We ran one-shot HSE06 on r²SCAN+rVV10 orbitals and geometries on a free-standing (1̄11) slab of monoclinic (P21/c) Hf₀.₅Zr₀.₅O₂ with 5 cation layers (alternating Hf and Zr planes, 4 H₂O adsorbed per 44 Å² cell on each surface) (remark: not checked against measurements; some molecules are loosely bound and turn easily; sensitive to the arrangement of H; the k-mesh can miss a band edge) and found that its electron affinity from the bulk band edge for the surface with the higher vacuum level is 0.86 eV and its bulk-based EA of the surface with the lower E_vac is 0.83 eV.
When a free-standing (100) slab of monoclinic (P21/c) HfO₂ with 6 cation layers (peroxo groups on both surfaces from 2 additional O per 27 Å² on each) is calculated with one-shot HSE06 on r²SCAN+rVV10 orbitals and geometries (remark: not checked against measurements; the k-mesh can miss a band edge), the EA (bulk band edge, mean of both faces) is 4.33 eV.